DFT results

When a vacancy of O in HfO2 [Pca21] (charge +1, spin 1/2, on the O site with 3 Hf at a mean 2.10 Å, about C1 symmetry, nucleus: Hf with 6 O at 2.01 to 2.22 Å, 3.95 Å from the atom with the most spin) is calculated with r2SCAN on HSE06 geometries (remark: hardly checked against measurements for such a metal; the electron may be partly the host's own; the orbital term is left out, and may be large; the isotropic part lacks core polarization), the ¹⁷⁷Hf Fermi contact hyperfine interaction is 54.2 MHz and the ¹⁷⁷Hf anisotropic hyperfine parameter b (A∥ = a + 2b) is 7.26 MHz.